We ran SCAN on Mn2CoSn intermetallic [No. 216] and found that its density of states within about 0.2 eV of the Fermi level is 0.282 states/eV per atom and its mean Fermi velocity is 6.335 10⁵ m/s. When Ta2B (tantalum boride) [No. 160] (on the lattice of Zr2B) is calculated with HSE12s, the density of states within about 0.2 eV of the Fermi level is 0.691 states/eV per atom. When LaTi2AlC [P4/mmm] is calculated with DFT-r2SCAN (remark: doubtful: the cells may be in different spin or electronic states, so their differences needn't come from the stated change), the density of states within about 0.2 eV of the Fermi level is 0.965 states/eV per atom. When SrScAu2Ga2 [P-3m1] is calculated with DFT-HSE06, the density of states within about 0.2 eV of the Fermi level is 0.353 states/eV per atom. When C1 N4 V2 W3 [No. 156] is calculated with DFT-HSE06, the density of states within about 0.2 eV of the Fermi level is 0.332 states/eV per atom. When Zr2TiAu intermetallic [No. 131] is calculated with DFT-PBEsol, the density of states within about 0.2 eV of the Fermi level is 1.065 states/eV per atom, the shear modulus (Hill average) is 63.57 GPa, the Young's modulus (Hill average) is 164.8 GPa, the elastic constant C11 is 245.9 GPa, the elastic constant C12 is 79.29 GPa and the elastic constant C13 is 75.66 GPa. When TiCo4Ag3 [I4/mmm] is calculated with DFT (LDA), the density of states within about 0.2 eV of the Fermi level is 1.313 states/eV per atom, the spin polarisation near the Fermi level is -64.94 % and the largest spin moment on one atom is 1.243 μB. We ran r²SCAN+rVV10 on S3 Se2 Sn3 Te1 [No. 156] (on the lattice of Zr3S3Se2Te) and found that its density of states within about 0.2 eV of the Fermi level is 0.152 states/eV per atom.